First-principles data

LiYSTe (P3m1) by HISS -> average electron effective mass 0.72 m₀
C4 K3 N4 Na1 (Pm) by PBEsol -> average electron effective mass 1.82 m₀
Ge4 S1 Se2 Te1 (P4mm) by r2SCAN -> average electron effective mass 0.21 m₀
ZrSn2S3Se3 (P3m1) by HSE06+D3(BJ) -> average electron effective mass 0.47 m₀